DFT results

beta-TeO3
functional: DFT (r2SCAN)
remark: doubtful: two programs disagree under PBEsol
formation energy: -1.0 eV/atom
expt.: formation enthalpy = -348 kJ/mol (298 K)

Ba4As2BrI in R-3m
functional: SevenNet-0 (machine-learned potential)
remark: without LO-TO splitting
highest zone-center phonon: 137 cm-1

BaIr in P63/mmc
functional: DFT-PBEsol
resistivity times mean free path, ρλ (along c): 7.245 10⁻¹⁶ Ω m²

tetragonal LiZn2GaS4 in I-42m
functional: SG4
mean electronic relative permittivity: 5.527
long-wavelength refractive index (mean over directions): 2.351
birefringence (extraordinary less ordinary index): 0.031

tetragonal ZrNbGe2Sb2 in P4mm, -1% biaxial strain parallel to (001)
functional: DFT-PBEsol
volume: 19 Å³/atom

Cs2K2ZnP2 in R-3m
functional: DFT (r2SCAN)
lowest optical phonon at the zone centre (negative if imaginary): 40.03 cm⁻¹

tetragonal Ni2PdIn in P4/mmm
functional: DFT-PBEsol
volume: 14 Å³/atom

monoclinic As2OSe2 in C2/m
functional: MACE-MPA-0+D3(BJ) (machine-learned potential)
volume: 21 Å³/atom